DFT results

Calculations on Ru in Fm-3m (biaxial tension, εxx = εyy, σzz = 0, z ⊥ (111)) with DFT-r2SCAN (remark: run without spin, though a magnetic state lies lower at the highest stress; past the first instability in r2SCAN) yield a strain normal to the plane (at 15% biaxial strain) of -8.1 % and a strain normal to the plane (at 16% biaxial strain) of -9.2 %.
Calculations on TiSi2 in Cmcm (C49 (a < c < b), (001)/[100] shear system, other stresses relaxed) with DFT-r2SCAN yield a strain normal to the plane (at 1.4% shear strain) of 0.0 %, a strain normal to the plane (at 3.5% shear strain) of 0.2 %, a strain normal to the plane (at 7% shear strain) of 0.6 %, a strain normal to the plane (at 10.5% shear strain) of 1.4 % and a strain normal to the plane (at 14% shear strain) of 2.4 %.
With DFT-r2SCAN, we obtain for Ti2AlC in P63/mmc (MAX phase, relaxed shear along [2-1-10] on (0001)) a strain normal to the plane (at 15.8% shear strain) of 1.8 % and a strain normal to the plane (at 17.5% shear strain) of 2.1 %.
Calculations on Nb in Im-3m (in shear on (110) along [001], other stresses relaxed) with DFT-r2SCAN (remark: the structure may change to another form before the highest stress) yield a strain normal to the plane (at 3% shear strain) of -0.8 %, a strain normal to the plane (at 3.5% shear strain) of -1.0 %, a strain normal to the plane (at 7% shear strain) of -1.2 %, a strain normal to the plane (at 10.5% shear strain) of -0.7 %, a strain normal to the plane (at 14% shear strain) of 0.1 % and a strain normal to the plane (at 17.5% shear strain) of 0.9 %.